DFT results

At the r2SCAN+rVV10 level, the (101) surface of Ruddlesden-Popper Ba2PbO4 [I4/mmm] shows a surface energy per unit area of 1.02 J m⁻².

According to r²SCAN, the (02-21) surface of Mg2PdAl3 [R-3m] has a surface energy per unit area of 0.93 J m⁻².

At the r²SCAN level, the (001) facet of tetragonal NaTbO₂ [I4₁/amd, tetragonal] shows a surface energy per unit area of 0.87 J m⁻².

At the r²SCAN level, the (211) facet of tetragonal MgAu₂ [I4/mmm, tetragonal] shows a surface energy per unit area of 0.96 J m⁻².

According to r2SCAN+U, the (011) facet of orthorhombic Cu₂CoTeO₆ [I2₁2₁2₁, orthorhombic] has a surface energy per unit area of 1.08 J m⁻².

According to r²SCAN, the (112̄) facet of monoclinic LiPr₂(CN₂)₂F₃ [C2/c, monoclinic] has a surface energy per unit area of 0.55 J m⁻².

At the r²SCAN level, the (011̄2) facet of trigonal BaGaSiH [P3m1, trigonal] (remark: may be polar) shows a surface energy per unit area of 0.85 J m⁻².

At the r²SCAN level, the (031) facet of orthorhombic La₂PdCu₅ [Cmcm, orthorhombic] (remark: perhaps lowered by a distortion) shows a surface energy per unit area of 1.10 J m⁻².

According to r²SCAN, the (021) facet of monoclinic BaSr₇Ta₁₆O₄₈ [Cm, monoclinic] has a surface energy per unit area of 1.26 J m⁻².

According to r²SCAN, the (310) facet of cubic Ag₃GeO₄ [P4̄3n, cubic] (remark: perhaps lowered by a distortion) has a surface energy per unit area of 0.68 J m⁻².

At the PBEsol level, the (112̄0) facet of hexagonal Zr₅NiSb₃ [P6₃/mcm, hexagonal] (no spin) shows a surface energy per unit area of 1.57 J m⁻².

At the r²SCAN level, the (110) facet of cubic thorium dodecaboride [Fm3̄m, cubic] shows a surface energy per unit area of 2.65 J m⁻².

At the r²SCAN level, the (001) surface of YRuIn5 [P4/mmm] shows a surface energy per unit area of 0.98 J m⁻².

At the r²SCAN level, the (2-1-13) surface of Nb3Mo3SnSi [R3] shows a surface energy per unit area of 2.45 J m⁻².

At the r2SCAN+rVV10 level, the (110) facet of orthorhombic AgZnGaSe₃ [C222₁, orthorhombic] shows a surface energy per unit area of 0.47 J m⁻².

According to r2SCAN+rVV10, the (113) facet of tetragonal GeAsTe₂ [P4/mmm, tetragonal] has a surface energy per unit area of 0.26 J m⁻².

According to r²SCAN, the (100) facet of orthorhombic AgMg₂GaS₄ [Pmn2₁, orthorhombic] has a surface energy per unit area of 0.56 J m⁻².

According to r²SCAN, the (111) facet of cubic PtGe₃₂Si₃₁ [P4̄3m, cubic] has a surface energy per unit area of 1.34 J m⁻².

At the r²SCAN level, the (211) surface of Rb3W2N5 [I41] (remark: may be polar) shows a surface energy per unit area of 0.93 J m⁻².

At the r2SCAN+rVV10 level, the (022̄1) facet of rhombohedral Ca₄CoO₆ [R3̄c, rhombohedral] shows a surface energy per unit area of 1.44 J m⁻².

At the r2SCAN+rVV10 level, the (111) facet of cubic Zr₃Ni₃Sb₄ [I4̄3d, cubic] (no spin) (remark: may be polar) shows a surface energy per unit area of 1.71 J m⁻².

At the r²SCAN level, the (111̄) facet of monoclinic SnSi₂O₆ [C2/c, monoclinic] shows a surface energy per unit area of 1.13 J m⁻².

According to r²SCAN, the (211) surface of Ta2N [P42/mnm] has a surface energy per unit area of 2.53 J m⁻².

At the r²SCAN level, the (311) surface of PmAu5 [F-43m] shows a surface energy per unit area of 0.98 J m⁻².